formula & space group & theory & result \\
\hline
LaPdAl2 & Cmcm & r2SCAN & states at the Fermi level 0.75 per eV per atom \\
CuIn3P2Te2 & P-4m2 & r2SCAN+rVV10 & electron effective mass 0.06 m_e \\
CeEuAl3O7 & Cmm2 & r2SCAN+U & site moments (Ce) 0.98 μB; site moments (Eu) 6.73 μB \\
Ba2In2Se5 & Pbca & HSE06 & computed least direct gap 2.36 eV; computed band gap with spin-orbit coupling 2.29 eV \\
Ca2GaTcO6 & P2_1/c & r2SCAN & states at the Fermi level per eV per atom of its element (Ca 3d) 0.025; states at the Fermi level per eV per atom of its element (Ga 4s) 0.019; states at the Fermi level per eV per atom of its element (Ga 4p) 0.012; states at the Fermi level per eV per atom of its element (Tc 4d) 1.06; states at the Fermi level per eV per atom of its element (O 2p) 0.14 \\
Sr2PtAl & R3m & r2SCAN+rVV10 & interband ε2 (3 eV) 3.0; interband ε2 (5 eV) 3.0 \\
La2FeRuAs2O2 & P-4m2 & r2SCAN & plasma frequency 0.69 eV; rms Fermi velocity 2.74 ×10⁵ m/s; resistivity times mean free path 308 ×10⁻¹⁶ Ω m²; lowest plasma frequency 0.11 eV; highest plasma frequency 0.85 eV; resistivity times mean free path along best axis 208 ×10⁻¹⁶ Ω m² \\
YZr5 & Cm & r2SCAN & field gradient Vzz (Y) -4.96 ×10²¹ V/m²; field gradient's asymmetry (Y) 0.54 \\
ScPd4Ga2Al & R-3m & r2SCAN & states at the Fermi level 0.40 per eV per atom \\
YNiSn4 & Cmmm & r2SCAN & mean Bader charge (Y) 1.56 e; mean Bader charge (Ni) -0.42 e; mean Bader charge (Sn) -0.28 e \\
Fe6RhPt5 & Immm & r2SCAN & states at the Fermi level per eV per atom of its element (Fe 3d) 0.97; states at the Fermi level per eV per atom of its element (Rh 4d) 0.43; states at the Fermi level per eV per atom of its element (Pt 5d) 0.25 \\
ScPdSn & P-62m & r2SCAN & states at the Fermi level 0.59 per eV per atom \\
Ca2IrCu & P4/mmm & r2SCAN & plasma frequency 4.43 eV; rms Fermi velocity 7.48 ×10⁵ m/s; resistivity times mean free path 19.8 ×10⁻¹⁶ Ω m²; lowest plasma frequency 4.36 eV; highest plasma frequency 4.46 eV; resistivity times mean free path along best axis 19.2 ×10⁻¹⁶ Ω m² \\
Ca2PdGa & P2_1/m & r2SCAN & volume 25.3 Å³/atom \\
Tl2TiBr5Cl & I4mm & r2SCAN with spin–orbit coupling & valence spin splitting 0.00 meV; conduction spin splitting 0.00 meV \\
Cu15AuAl4 & P4/mmm & r2SCAN & resistivity times mean free path along worst axis 9.46 ×10⁻¹⁶ Ω m² \\